Simulation summary

When ordered W0.5Mo0.5Te2 in P-6m2 (+1.5% biaxial strain in the (0001) plane) is calculated with GLLB-SC, the mean electron effective mass is 0.76 electron masses.